Calculated properties

Q: What does r2SCAN give for an O atom (bonded to 1 In, 1 Ga and 2 Zn; 2.52 Å from the defect) at an O vacancy (charge 0; the missing O was bonded to 3 In and 1 Zn; nearest metals In at 1.3 Å, In at 2.1 Å, Zn at 2.2 Å, In at 2.9 Å and Ga at 3.0 Å) in amorphous InGaZnO4 (remark: not checked against measurements; a learned potential made the glass; with the core hole its sign may differ)?
A: The initial-state O 1s core-level shift (CLS) from the mean O binding energy in the defect-free film is 0.57 eV and the initial-state O 1s core-level binding energy shift relative to the same atom in the defect-free structure is 0.48 eV.